Calculated properties

Q: What does r2SCAN meta-GGA give for an added chlorine atom in amorphous Ta2N (mean over cells, at the highest saddle of the easiest endless path) (remark: a learned potential made the glass)?
A: The distance from Cl to the nearest host atom is 2.35 Å and the coordination number of Cl is 7.

Task: estimate the r2SCAN meta-GGA result for an extra Cl atom in amorphous WSi2 (mean over cells, at the most stable site) (remark: a most stable site has a host atom moved to another place, and a lower one may have been missed; a learned potential made the glass).
Answer: distance from Cl to the nearest host atom 2.38 Å and coordination number of Cl 2